Computed values

GaMgScY [F4̄3m] by r2SCAN => yttrium 4d occupation number per atom 2.5, E_F-referenced center of mass of the occupied Y 4d partial DOS -1.74 eV, scandium 3d occupation number per atom 1.9, E_F-referenced center of mass of the occupied Sc 3d partial DOS -1.25 eV, gallium 4s occupation number per atom 1.3, E_F-referenced center of mass of the occupied Ga 4s partial DOS -6.48 eV
Sn₄AgRh₂ [R3̄m] by r2SCAN => rhodium 4d occupation number per atom 8.5, E_F-referenced center of mass of the occupied Rh 4d partial DOS -2.57 eV, silver 4d occupation number per atom 9.8, E_F-referenced center of mass of the occupied Ag 4d partial DOS -5.04 eV, tin 5s occupation number per atom 1.4, E_F-referenced center of mass of the occupied Sn 5s partial DOS -7.53 eV